1. bond scission in adsorbed SiH$_2$SiH$_2$ to give 2 SiH$_2$* on the Co/Si-terminated surface of CoSi$_2$(110): harmonic transition-state theory on r2SCAN+rVV10//rev-vdW-DF2 (remark: the same calculation in rev-vdW-DF2 missed its lab check on barriers; the saddle has no imaginary mode on a rigid slab; the barrier may be far too high, as the path may not begin at the reactant's lowest pose) log10(k$_1$/s⁻¹), forward step, T = 200 °C 1.0, log10(k$_1$/s⁻¹), forward step, T = 300 °C 3.2, log10(k$_1$/s⁻¹), forward step, T = 400 °C 4.7, log10 of the reverse rate constant in s⁻¹ at 300 °C, per site at unit coverages 6.0
2. reaction Ni(EtCp)2* → Ni(EtCp)* + (EtCp)* on Al-terminated Ni2Al3(10-11): harmonic transition-state theory on RPBE//rev-vdW-DF2 (remark: DFT didn't follow the whole path; the saddle is mainly another motion than the bond's breaking) log10(k$_1$/s⁻¹), forward step, T = 200 °C 2.2, log10(k$_1$/s⁻¹), forward step, T = 300 °C 4.2, log10(k$_1$/s⁻¹), forward step, T = 400 °C 5.6, log10 of the reverse rate constant in s⁻¹ at 300 °C, per site at unit coverages -20.2, log10 of the reactive sticking probability at 300 °C -10.2
3. CHCCHCHCC* + O* -> CCCHCHCC* + OH* on Rh (100): harmonic transition-state theory on optB88-vdW//rev-vdW-DF2 (remark: the same calculation in rev-vdW-DF2 missed its lab check on barriers) log10 of the forward rate constant in s⁻¹ at 200 °C, per site at unit coverages -0.6, log10 of the forward rate constant in s⁻¹ at 300 °C, per site at unit coverages 1.7, log10 of the forward rate constant in s⁻¹ at 400 °C, per site at unit coverages 3.4, log10 of the reverse rate constant in s⁻¹ at 300 °C, per site at unit coverages 2.8
4. the reaction SiH3CH3* → SiH2CH3* + H* on Si-terminated C54-TiSi2(111) precovered with 1.7 C6H6 per nm², 1.82 nm² cell: harmonic transition-state theory on r2SCAN+rVV10//rev-vdW-DF2 (remark: the same calculation in rev-vdW-DF2 missed its lab check on clean surfaces' barriers; an adsorbed state may be short-lived) log10(k$_1$/s⁻¹), forward step, T = 200 °C 11.5, log10(k$_1$/s⁻¹), forward step, T = 300 °C 11.6, log10(k$_1$/s⁻¹), forward step, T = 400 °C 11.7
5. the reaction Al(Me-amd)(C2H5)2* → Al(C2H5)2* + Me-amd* on Al/Cu-terminated θ-CuAl2(101), Me-amd: N,N'-dimethylacetamidinate: harmonic transition-state theory on r2SCAN+rVV10//rev-vdW-DF2 (remark: the same calculation in rev-vdW-DF2 missed its lab check on barriers) log10(k$_1$/s⁻¹), forward step, T = 200 °C 11.3, log10(k$_1$/s⁻¹), forward step, T = 300 °C 11.8, log10(k$_1$/s⁻¹), forward step, T = 400 °C 12.2, log10 of the reverse rate constant in s⁻¹ at 300 °C, per site at unit coverages 13.1, log10 of the reactive sticking probability at 300 °C 0.0
6. elementary step Al(C$_2$H$_5$)Cl* + * → AlCl* + C$_2$H$_5$* on Al-terminated NiAl(100): harmonic transition-state theory on optB88-vdW//rev-vdW-DF2 (remark: the same calculation in rev-vdW-DF2 missed its lab check on barriers) log10(k$_1$/s⁻¹), forward step, T = 200 °C 8.7, log10(k$_1$/s⁻¹), forward step, T = 300 °C 9.3, log10(k$_1$/s⁻¹), forward step, T = 400 °C 9.8, log10 of the reverse rate constant in s⁻¹ at 300 °C, per site at unit coverages 4.6
7. ALD surface step RuCl2(CO)3* + H* → RuCl(CO)3* + HCl* on Ru(0001) with 9.8 nm⁻² of preadsorbed H, 1.02 nm² cell: harmonic transition-state theory on optB88-vdW//rev-vdW-DF2 (remark: the same calculation in rev-vdW-DF2 missed its lab check on clean surfaces' barriers; the barrier may be too high, as the path starts above the reactants' lowest state; the barrier may be too low, as DFT didn't follow the whole path; DFT didn't follow the whole path; may be too fast, as any rise to the separated fragments isn't counted) log10 of the forward rate constant in s⁻¹ at 200 °C, per site at unit coverages -1.4, log10 of the forward rate constant in s⁻¹ at 300 °C, per site at unit coverages 1.1, log10 of the forward rate constant in s⁻¹ at 400 °C, per site at unit coverages 2.9
8. reaction Al(CH$_3$)$_3$* → Al(CH$_3$)$_2$* + CH$_3$* on Al/Rh-terminated RhAl(110) precovered with 5.9 Cl per nm², 1.01 nm² cell: harmonic transition-state theory on rev-vdW-DF2 (remark: this method missed its lab check on clean surfaces' barriers; the layer rearranges into a higher form than its reference, and a lower one may exist) log10(k$_1$/s⁻¹), forward step, T = 200 °C 11.1, log10(k$_1$/s⁻¹), forward step, T = 300 °C 11.5, log10(k$_1$/s⁻¹), forward step, T = 400 °C 11.8, log10 of the reverse rate constant in s⁻¹ at 300 °C, per site at unit coverages 7.3, log10 of the reactive uptake coefficient at 300 °C, excluding site blocking by the layer -1.1
9. reaction SiH3N(CH3)2* → SiH2N(CH3)2* + H* on Si-terminated IrSi(011) (axes b < a < c) precovered with 2.5 CH2CHCH2 per nm², 1.57 nm² cell: harmonic transition-state theory on RPBE//rev-vdW-DF2 (remark: the layer rearranges into a higher form than its reference, and a lower one may exist; it may split as it lands; may be too fast, as any rise to the separated fragments isn't counted; the reactant is unbound in this method, so this means little) log10(k$_1$/s⁻¹), forward step, T = 200 °C 10.5, log10(k$_1$/s⁻¹), forward step, T = 300 °C 10.8, log10(k$_1$/s⁻¹), forward step, T = 400 °C 11.0
10. reaction of adsorbed Mo(NH$_3$)Cl$_3$ to form adsorbed Mo(HCl)(NH$_2$)Cl$_2$ at the molybdenum/nitrogen-terminated (001) face of beta-phase Mo$_2$N: harmonic transition-state theory on r2SCAN+rVV10//rev-vdW-DF2 (remark: the same calculation in rev-vdW-DF2 missed its lab check on barriers; the barrier may be far too high, as the path may not begin at the reactant's lowest pose; only an estimate, as no saddle converged) log10(k$_1$/s⁻¹), forward step, T = 200 °C -3.7, log10(k$_1$/s⁻¹), forward step, T = 300 °C -0.8, log10(k$_1$/s⁻¹), forward step, T = 400 °C 1.2, log10 of the reverse rate constant in s⁻¹ at 300 °C 10.0
11. Al(C$_2$H$_5$)$_2$Cl* → Al(C$_2$H$_5$)Cl* + C$_2$H$_5$* on D0₂₃ ZrAl$_3$(110) (Al-terminated): harmonic transition-state theory on r2SCAN+rVV10//rev-vdW-DF2 (remark: the same calculation in rev-vdW-DF2 missed its lab check on barriers; no saddle was found on the path) log10(k$_1$/s⁻¹), forward step, T = 200 °C 13.0, log10(k$_1$/s⁻¹), forward step, T = 300 °C 13.0, log10(k$_1$/s⁻¹), forward step, T = 400 °C 13.1, log10 of the reverse rate constant in s⁻¹ at 300 °C, per site at unit coverages 12.1, log10 of the reactive sticking probability at 300 °C 0.0
12. step H$_2$* + Cl* → HCl* + H* on Mo(321) with a preadsorbed Cl coverage of 7.2 nm⁻², 1.11 nm² cell: harmonic transition-state theory on optB88-vdW//rev-vdW-DF2 (remark: the same calculation in rev-vdW-DF2 missed its lab check on clean surfaces' barriers; the barrier may be too high, as the path starts above the reactants' lowest state) log10 of the forward rate constant in s⁻¹ at 200 °C, per site at unit coverages -4.2, log10 of the forward rate constant in s⁻¹ at 300 °C, per site at unit coverages -1.2, log10 of the forward rate constant in s⁻¹ at 400 °C, per site at unit coverages 0.8, log10 of the reverse rate constant in s⁻¹ at 300 °C, per site at unit coverages 6.7
13. reaction Co(iPr-amd)2* → Co(iPr-amd)* + iPr-amd* on Co/Si-terminated CoSi(100) precovered with 1.9 N(CH3)2 per nm², 1.56 nm² cell, iPr-amd: N,N'-diisopropylacetamidinate: harmonic transition-state theory on r2SCAN+rVV10//rev-vdW-DF2 (remark: the same calculation in rev-vdW-DF2 missed its lab check on clean surfaces' barriers; the energy of spin polarization is rev-vdW-DF2's; close to its periodic image, so may depend on the cell's size; the barrier may be far too high, as the path may not begin at the reactant's lowest pose; the surface itself rearranges; the layer rearranges into a higher form than its reference, and a lower one may exist; only an estimate, as no saddle converged; the slab's lower magnetic state isn't used; may be too fast, as any rise to the separated fragments isn't counted; may be off by tenths of an eV, from the treatment of spin; may be bound too weakly, as this method favours another spin) log10(k$_1$/s⁻¹), forward step, T = 200 °C -12.8, log10(k$_1$/s⁻¹), forward step, T = 300 °C -8.3, log10(k$_1$/s⁻¹), forward step, T = 400 °C -5.1
14. reaction Ni(Me-amd)2* → Ni(Me-amd)* + Me-amd* on Ni/Si-terminated NiSi(111) precovered with 5.2 Cl per nm², 1.54 nm² cell, Me-amd: N,N'-dimethylacetamidinate: harmonic transition-state theory on optB88-vdW//rev-vdW-DF2 (remark: the same calculation in rev-vdW-DF2 missed its lab check on clean surfaces' barriers; the layer rearranges into a higher form than its reference, and a lower one may exist; the saddle has no imaginary mode on a rigid slab; the surface itself rearranges; the search may have missed a lower arrangement of the layer; may be too fast, as any rise to the separated fragments isn't counted) log10(k$_1$/s⁻¹), forward step, T = 200 °C 12.1, log10(k$_1$/s⁻¹), forward step, T = 300 °C 12.2, log10(k$_1$/s⁻¹), forward step, T = 400 °C 12.3
15. the reaction CH3CHI* → CH2CHI* + H* on Pt(111): harmonic transition-state theory on r2SCAN+rVV10//rev-vdW-DF2 (remark: the same calculation in rev-vdW-DF2 missed its lab check on barriers) log10(k$_1$/s⁻¹), forward step, T = 200 °C 3.8, log10(k$_1$/s⁻¹), forward step, T = 300 °C 5.4, log10(k$_1$/s⁻¹), forward step, T = 400 °C 6.5, log10 of the reverse rate constant in s⁻¹ at 300 °C, per site at unit coverages 3.5
16. the reaction Ir(EtCp)(chd)* → Ir(EtCp)* + chd* on Ir(100), chd: 1,3-cyclohexadiene: harmonic transition-state theory on rev-vdW-DF2 (remark: this method missed its lab check on barriers; an adsorbed state has a lower form, perhaps behind a barrier; a much lower path may exist; DFT didn't follow the whole path) log10(k$_1$/s⁻¹), forward step, T = 200 °C -13.7, log10(k$_1$/s⁻¹), forward step, T = 300 °C -9.1, log10(k$_1$/s⁻¹), forward step, T = 400 °C -5.9
17. reaction Ru(acac)2(CO)2* → Ru(acac)(CO)2* + acac* on Al-terminated RuAl(100) precovered with 22.3 Ru per nm², 1.61 nm² cell, acac: acetylacetonate: harmonic transition-state theory on r2SCAN+rVV10//rev-vdW-DF2 (remark: the same calculation in rev-vdW-DF2 missed its lab check on clean surfaces' barriers; may include the slab's own magnetism; the program warned about an electronic state; the search may have missed a lower arrangement of the layer; DFT didn't follow the whole path; may be too fast, as any rise to the separated fragments isn't counted) log10(k$_1$/s⁻¹), forward step, T = 200 °C 7.1, log10(k$_1$/s⁻¹), forward step, T = 300 °C 8.1, log10(k$_1$/s⁻¹), forward step, T = 400 °C 8.8
18. CH$_3$C(CH$_3$)NCCH$_2$(ads) → CH$_3$CCH$_3$(ads) + CH$_2$CN(ads) on η2-phase CuAl(001), Al/Cu-terminated, Miller indices referred to axes b < c < a: harmonic transition-state theory on RPBE//rev-vdW-DF2 log10(k$_1$/s⁻¹), forward step, T = 200 °C 0.9, log10(k$_1$/s⁻¹), forward step, T = 300 °C 3.0, log10(k$_1$/s⁻¹), forward step, T = 400 °C 4.5, log10 of the reverse rate constant in s⁻¹ at 300 °C, per site at unit coverages 0.1
19. dissociation of adsorbed Ta(N(CH$_3$)$_2$)4(NH$_2$) into adsorbed Ta(N(CH$_3$)$_2$)3(NH$_2$) and adsorbed N(CH$_3$)$_2$ on N-terminated ε-TaN(10$\bar{1}$1): harmonic transition-state theory on RPBE//rev-vdW-DF2 log10(k$_1$/s⁻¹), forward step, T = 200 °C 11.0, log10(k$_1$/s⁻¹), forward step, T = 300 °C 11.2, log10(k$_1$/s⁻¹), forward step, T = 400 °C 11.4, log10 of the reverse rate constant in s⁻¹ at 300 °C, per site at unit coverages -10.7
20. SiH$_4$* → SiH$_3$* + H* on Si-terminated HfSi(210) (b < c < a): harmonic transition-state theory on rev-vdW-DF2 (remark: this method missed its lab check on barriers) log10(k$_1$/s⁻¹), forward step, T = 200 °C 11.7, log10(k$_1$/s⁻¹), forward step, T = 300 °C 11.9, log10(k$_1$/s⁻¹), forward step, T = 400 °C 12.1, log10 of the reverse rate constant in s⁻¹ at 300 °C, per site at unit coverages 11.3, log10 of the reactive sticking probability at 300 °C 0.0
21. reaction Zr(CH3)2Cp2* → Zr(CH3)Cp2* + CH3* on Si-terminated ZrSi2(021) (axes c < a < b): harmonic transition-state theory on optB88-vdW//rev-vdW-DF2 (remark: the same calculation in rev-vdW-DF2 missed its lab check on barriers; the saddle is mainly another motion than the bond's breaking) log10(k$_1$/s⁻¹), forward step, T = 200 °C 6.0, log10(k$_1$/s⁻¹), forward step, T = 300 °C 7.2, log10(k$_1$/s⁻¹), forward step, T = 400 °C 8.0, log10 of the reverse rate constant in s⁻¹ at 300 °C, per site at unit coverages -1.7, log10 of the reactive sticking probability at 300 °C -0.8
22. surface reaction SiHCl$_3$* → SiCl$_3$* + H* on the (100) face of δ-Ni$_2$Si (lattice axes ordered b < a < c) with Ni termination and 22.9 preadsorbed Ni per nm², 1.05 nm² cell: harmonic transition-state theory on RPBE//rev-vdW-DF2 (remark: an adsorbed state may be short-lived; it may split as it lands; the saddle is mainly another motion than the bond's breaking; may be too fast, as any rise to the separated fragments isn't counted) log10(k$_1$/s⁻¹), forward step, T = 200 °C 11.8, log10(k$_1$/s⁻¹), forward step, T = 300 °C 11.9, log10(k$_1$/s⁻¹), forward step, T = 400 °C 12.0
23. dissociation of adsorbed SiH$_3$N(CH$_3$)$_2$ into adsorbed SiH$_2$N(CH$_3$)$_2$ and H on the Br-covered, Si-terminated Mo$_3$Si(110) surface (7.4 Br nm⁻²), 1.35 nm² cell: harmonic transition-state theory on rev-vdW-DF2 (remark: this method missed its lab check on clean surfaces' barriers; getting through the layer probably has a higher barrier; may be too fast, as any rise to the separated fragments isn't counted) log10(k$_1$/s⁻¹), forward step, T = 200 °C 0.4, log10(k$_1$/s⁻¹), forward step, T = 300 °C 2.0, log10(k$_1$/s⁻¹), forward step, T = 400 °C 3.0, log10 of the reactive uptake coefficient at 300 °C, excluding site blocking by the layer -10.9
24. reaction TiCp2(NH)* → TiCp2* + NH* on N/Ti-terminated TiN(100): harmonic transition-state theory on RPBE//rev-vdW-DF2 log10(k$_1$/s⁻¹), forward step, T = 200 °C -10.7, log10(k$_1$/s⁻¹), forward step, T = 300 °C -6.5, log10(k$_1$/s⁻¹), forward step, T = 400 °C -3.4, log10 of the reverse rate constant in s⁻¹ at 300 °C, per site at unit coverages 8.2
25. decomposition of adsorbed Hf(HF)(NH)F3 to adsorbed Hf(NH)F3 and adsorbed HF on Hf/N-terminated HfN(100): harmonic transition-state theory on r2SCAN+rVV10//rev-vdW-DF2 (remark: the same calculation in rev-vdW-DF2 missed its lab check on barriers; freeing the products takes more than this barrier; a reactant or product has no intact minimum) log10(k$_1$/s⁻¹), forward step, T = 200 °C 8.0, log10(k$_1$/s⁻¹), forward step, T = 300 °C 8.8, log10(k$_1$/s⁻¹), forward step, T = 400 °C 9.5
26. the reaction Mo((CH3)3CN)2(N(CH3)2)2* → Mo((CH3)3CN)2(CH3NCH2)(N(CH3)2)* + H* on Si-terminated tetragonal MoSi2(112) precovered with 4.8 Cl per nm², 1.65 nm² cell: harmonic transition-state theory on r2SCAN+rVV10//rev-vdW-DF2 (remark: the same calculation in rev-vdW-DF2 missed its lab check on clean surfaces' barriers; the surface itself rearranges; the layer rearranges into a higher form than its reference, and a lower one may exist; may be too fast, as any rise to the separated fragments isn't counted) log10(k$_1$/s⁻¹), forward step, T = 200 °C -6.5, log10(k$_1$/s⁻¹), forward step, T = 300 °C -3.5, log10(k$_1$/s⁻¹), forward step, T = 400 °C -1.4
27. reaction SiI* + H* → HI* + Si* on Si-terminated NiSi2(111) precovered with 15.6 Si per nm², 1.15 nm² cell: harmonic transition-state theory on optB88-vdW//rev-vdW-DF2 (remark: the same calculation in rev-vdW-DF2 missed its lab check on clean surfaces' barriers; the surface itself rearranges; no saddle, and the path may rise further) log10 of the forward rate constant in s⁻¹ at 200 °C, per site at unit coverages -7.2, log10 of the forward rate constant in s⁻¹ at 300 °C, per site at unit coverages -3.7, log10 of the forward rate constant in s⁻¹ at 400 °C, per site at unit coverages -1.2